DFT results

Formula  Case  Method  Remark  Oxygen-hydrogen distance in the activated complex (bond being broken) [Å]  Oxygen-hydrogen distance in the activated complex (bond being formed) [Å]  Magnitude of the imaginary vibrational wavenumber at the saddle point, slab kept rigid [cm^-1]  net Bader charge of the adsorbate at the transition state [e]  ZPE(TS) − ZPE(reactant state) [eV]
the reaction acac* + CH3OH* → Hacac* + CH3O* on Ir(100)  Hacac: acetylacetone (enol), acac: acetylacetonate  rev-vdW-DF2  close to its periodic image, so may depend on the cell's size  1.19  1.28  815  -0.97  -0.13